At the r²SCAN level, Na2YScS4 (P-3m1) shows a theoretical density of 2.956 g/cm3, a mean nearest-neighbour distance of 2.731 Å, a lattice constant a of 3.856 Å, a c lattice constant of 13.44 Å and a mean distance d$_{avg}$ of the 6 nearest atoms from the Na site of 2.915 Å. At the r²SCAN level, HfRuNiSi2 (I-4m2) shows a theoretical density of 9.189 g/cm3, a mean nearest-neighbour distance of 2.432 Å, a lattice constant a of 3.801 Å, a c lattice constant of 9.869 Å and a mean distance d$_{avg}$ of the 4 nearest atoms from the Ru site of 2.310 Å. According to r²SCAN, half-Heusler CoZrAs (biaxial ε$_{∥}$ = -1.2%, (001) plane) has a theoretical density of 7.772 g/cm3, a mean nearest-neighbour distance of 2.500 Å, a smallest first-neighbour distance of zirconium of 2.500 Å, a largest Zr–ligand distance in the first coordination shell of 2.500 Å and a strain component in the direction normal to (001) of 0.815 %. At the r²SCAN level, Ga2Al3P2As3 (R3m) shows a theoretical density of 3.858 g/cm3, a mean nearest-neighbour distance of 2.400 Å, a lattice constant a of 3.952 Å, a c lattice constant of 48.41 Å and a mean distance d$_{avg}$ of the 4 nearest atoms from the Ga site of 2.416 Å. At the r²SCAN level, MgNi2Ga (P63/mmc) shows a theoretical density of 6.364 g/cm3, a mean nearest-neighbour distance of 2.440 Å, a lattice constant a of 4.027 Å, a c lattice constant of 7.856 Å and a mean distance d$_{avg}$ of the 2 nearest atoms from the Mg site of 2.560 Å. According to r²SCAN, Sc$_{2}$S (P$\bar{3}$m1) has a theoretical density of 3.246 g/cm3, a mean nearest-neighbour distance of 2.563 Å, a lattice constant a of 3.542 Å, a c lattice constant of 5.743 Å and a mean distance d$_{avg}$ of the 6 nearest atoms from the S site of 2.563 Å. According to r²SCAN, GaCoFeV (F$\bar{4}$3m) (biaxial ε$_{∥}$ = +0.8%, (001) plane) (remark: doubtful) has a theoretical density of 8.387 g/cm3, a mean nearest-neighbour distance of 2.474 Å, a smallest first-neighbour distance of gallium of 2.474 Å, a largest Ga–ligand distance in the first coordination shell of 2.474 Å and a strain component in the direction normal to (001) of -1.223 %. According to r²SCAN, YBiS3 (P21/m) has a theoretical density of 5.379 g/cm3, a mean nearest-neighbour distance of 2.690 Å, a lattice constant a of 7.553 Å, a unit cell dimension b of 4.115 Å, a c lattice constant of 7.836 Å and an angle between the a and c axes of the conventional cell of 92.33 °. At the r²SCAN level, Zn$_{3}$HgS$_{3}$Te (P3m1) shows a theoretical density of 5.589 g/cm3, a mean nearest-neighbour distance of 2.413 Å, a lattice constant a of 3.978 Å, a c lattice constant of 13.46 Å and a mean distance d$_{avg}$ of the 4 nearest atoms from the Hg site of 2.695 Å. At the r²SCAN level, Zn$_{2}$Ni$_{2}$Ca (I4/mmm) shows a theoretical density of 5.927 g/cm3, a mean nearest-neighbour distance of 2.494 Å, a lattice constant a of 4.006 Å, a c lattice constant of 10.07 Å and a mean distance d$_{avg}$ of the 5 nearest atoms from the Ni site of 2.400 Å. According to r²SCAN, CdK$_{2}$Cl$_{2}$Br$_{2}$ (I4/mmm) has a theoretical density of 3.150 g/cm3, a mean nearest-neighbour distance of 2.830 Å, a lattice constant a of 5.203 Å, a c lattice constant of 16.41 Å and a mean distance d$_{avg}$ of the 9 nearest atoms from the K site of 3.530 Å. At the r²SCAN level, TiBC (P6$_{3}$/mmc) shows a theoretical density of 4.822 g/cm3, a mean nearest-neighbour distance of 1.886 Å, a lattice constant a of 2.817 Å, a c lattice constant of 7.084 Å and a mean distance d$_{avg}$ of the 12 nearest atoms from the Ti site of 2.405 Å.